Computed values

formula & space group & case & theory & remark & result \\
\hline
CH3 adsorbed on Si-terminated CoSi2(111) precovered with 9.9 Cl per nm² & - & 1.12 nm² cell & rev-vdW-DF2 & the surface itself rearranges; the layer rearranges into a higher form than its reference, and a lower one may exist; an adsorbed state may be short-lived; the layer has a lower arrangement that the search missed; may include a further rebuilding of the surface & shortest C–Si bond length between adsorbate and surface 1.88 Å; length of the C–H bond in the adsorbed state 1.10 Å \\
α-cristobalite SiO$_{2}$(101) slab terminated by 2.4 Me3SiO and 2.4 OH groups per nm² of surface & - & C atom (in C5H5F3O2; bonded to O and 2 C, and to C of the surface) of reacted trifluoroacetylacetone (enol) (turned into C6H8F3O2 (with CH3 from the slab, on Si)), 0.61 nm⁻² coverage & PBEsol ΔSCF on r²SCAN+rVV10 geometries & its lab check passed, but had no case like this; one of several forms of this termination; other products may be lower & C 1s binding energy (referenced to the vacuum level of the adsorbate-free surface, calibrated to one measured line) 292.03 eV \\
CuAl2 & I4/mcm & randomly placed Ag atoms on Al sites, 11.9 per 100 lattice sites, or 18% of the Al sites, atoms at rest, averaged over directions & r²SCAN + Kubo-Greenwood on PBEsol geometries & - & ρ$_{0}$ 31.7 μΩ-cm; residual resistivity per unit defect concentration 2.7 μΩ cm per % of sites \\
Si$_{0.5}$Ge$_{0.5}$(100)-(2×1) slab whose dimer atoms each carry one Cl & - & C atom (in C4H10Al; bonded to 2 H, C and Al; one of 2 alike) of reacted AlEt3 (split into C4H10AlCl (with Cl from the slab, with no bond to the surface) and C2H5 (on Si)), 0.82 nm⁻² coverage & HSE06 ΔSCF on r²SCAN+rVV10 geometries & not checked against measurements; one random arrangement of the alloy; other products may be lower & ΔBE(C 1s) vs. C bonded to 2 H, C and Al in AlEt3(g) -0.98 eV \\
HfB$_{2}$ & P6/mmm & Zr dopant on a Hf site & optB86b-vdW on r²SCAN geometries & not checked against measurements; may not be converged with the cell's size & dissolution energy of Zr with elemental bulk Zr and Hf as reference states -0.03 eV \\
CHCH(CH)O(a) → CHCHO(a) + CH(a) on the rhodium (100) surface & - & - & harmonic transition-state theory on RPBE//rev-vdW-DF2 & - & log10 of the rate constant of the forward reaction in s⁻¹ at 200 °C 8.5; log10 of the rate constant of the forward reaction in s⁻¹ at 300 °C 9.4; log10 of the rate constant of the forward reaction in s⁻¹ at 400 °C 10.0; common logarithm of the rate constant of the back reaction in s⁻¹ per site, at 300 °C and unit coverages -5.3 \\
a-In–Ga–Zn–O with cation ratio In:Ga:Zn = 1:3:6 & - & O atom (bonded to 2 Ga and 1 Zn; 3.84 Å from the defect) at interstitial H (charge -1; as H on metal; nearest metals Zn at 1.6 Å, Zn at 1.7 Å, Zn at 2.9 Å, Zn at 3.1 Å and Zn at 3.2 Å) & LAK on r²SCAN geometries & such values missed their lab check; a learned potential made the glass; usually not the lowest form at this charge; includes a lasting rearrangement of the glass & ¹⁷O quadrupolar coupling constant C_Q 4.18 MHz \\
amorphous indium-zinc oxide (1:2 In:Zn) & - & In atom (with a share of the trapped electrons; neighbours O at 2.18, 2.21, 2.22 and 2.35 Å; nearest metal Zn at 2.65 Å; 1.7 Å from the defect) at an O vacancy (charge 0; the missing O was bonded to 2 In and 2 Zn; nearest metals In at 1.7 Å, Zn at 2.1 Å, Zn at 2.4 Å, In at 2.6 Å and Zn at 3.2 Å) & r2SCAN & such values missed their lab check, which had only other elements; a learned potential made the glass; it may ionize in a larger cell & ¹¹⁵In nuclear quadrupole coupling constant (C_Q) -115 MHz; EFG asymmetry parameter η 0.70 \\
WS2 & - & recoiling W atom, 2H polytype, bonded to 6 S, 150-atom cell at 0 K, at r2SCAN+rVV10's lattice, kicked along [0.69 0.31 -1 -0.51], 31° from pointing at a bonded neighbour, on a line that passes 1.2 Å from the S atom 2.1 Å ahead & r²SCAN molecular dynamics & - & peak kinetic energy of any non-PKA atom (6.91 eV recoil) 1.1 eV; peak kinetic energy of any non-PKA atom (11.9 eV recoil) 2.3 eV; peak kinetic energy of any non-PKA atom (14.3 eV recoil) 2.5 eV; peak kinetic energy of any non-PKA atom (15.7 eV recoil) 3.8 eV; peak kinetic energy of any non-PKA atom (17.2 eV recoil) 3.1 eV \\
O vacancy with 2 added H atoms near the monoclinic HfO$_{2}$(001)/amorphous SiO$_{2}$ interface & - & 2.0 Å deep in a-SiO$_{2}$, measured from interface 1 & r2SCAN & one site in one model; a metastable level in HSE06; the passivant doesn't stay bonded at the defect; the same calculation in HSE06 missed its lab check & height of the +4/+3 charge-state transition level above the valence band maximum of monoclinic HfO$_{2}$ 3.15 eV; height of the +3/+2 charge-state transition level above the valence band maximum of monoclinic HfO$_{2}$ 0.16 eV \\
amorphous indium-zinc oxide (2:1 In:Zn) & - & O atom (bonded to 4 In; 3.78 Å from the defect) (the higher in coupling of 2 such) at interstitial H (charge -1; as a hydroxyl; nearest metals In at 2.4 Å, In at 2.7 Å, In at 2.7 Å, In at 2.8 Å and Zn at 2.8 Å) & HSE06 on r²SCAN geometries & such values missed their lab check; a learned potential made the glass; the structure isn't a minimum in HSE06; it may ionize in a larger cell; metals trap two of the electrons, and in HSE06 such forms are almost never as stable as charge +1 & ¹⁷O quadrupolar coupling constant C_Q 2.68 MHz \\
amorphous gallium-zinc oxide (5:1 Ga:Zn) & - & O atom (bonded to 3 Ga at 1.84 to 2.05 Å), melt-quench model no. 8, without defects & LAK on r²SCAN geometries & such values missed their lab check; a learned potential made the glass & ¹⁷O quadrupolar coupling constant C_Q 4.76 MHz \\
uncoated NiAl(110) substrate & - & ordered monolayer of the carboxylic acid C11H5F17O2 (R-COOH → RCOO* + ½ H2, R = 1H,1H,2H,2H-perfluorodecyl), areal density 2.47 nm⁻², 2-molecule supercell & optB88-vdW on rev-vdW-DF2 geometries & this kind of calculation missed its lab check; such changes were mostly too negative; noisy by about 0.05 eV & work-function modification Δϕ due to the coating -0.25 eV \\
Pt & Fm$\bar{3}$m & [010]-oriented step edge on the (100) face, vicinal model: unreconstructed (401), single-height steps, terrace width = 7.8 Å & PBEsol & such dipoles came out smaller than the few measured ones & step-edge dipole p$_{step}$ per unit cell along the step (positive if the work function drops) 0.193 D \\
Ru & P6$_{3}$/mmc & atomic bromine adsorbed on the (0001) surface, type-B close-packed step (triangular microfacet) of the unreconstructed (01$\bar{1}$9) vicinal face, alternating A and B steps at a mean spacing of 10.5 Å, Br coverage of one per 8.1 Å of step & r²SCAN+rVV10 on rescaled PBEsol geometries & this method missed its lab check & terrace-to-step segregation energy (lowest-energy site on each, positive for enrichment at steps) 0.20 eV; ΔE$_{step}$ per unit step length (Br, terrace → step) -25 meV/Å; log₁₀(θ$_{step}$/θ$_{terrace}$) for the most favorable step and terrace sites in the dilute Boltzmann limit at 25 °C 3.4; log₁₀(θ$_{step}$/θ$_{terrace}$) for the most favorable step and terrace sites in the dilute Boltzmann limit at 200 °C 2.2; log₁₀(θ$_{step}$/θ$_{terrace}$) for the most favorable step and terrace sites in the dilute Boltzmann limit at 400 °C 1.5 \\
GaN(10$\bar{1}$0):OH,H (OH on each top Ga, H on each top N) & - & recoil ejection of OH from the surface, center-of-mass impulse on OH along the outward normal, with its O atom 0.48 Å below the highest atom and 1 O-Ga bond to the substrate, cell area 0.99 nm², T = 0 K & r²SCAN+rVV10 on r²SCAN geometries & not checked against measurements & energy cost of removing a neutral OH group with both fragment and surface held rigid 5.02 eV \\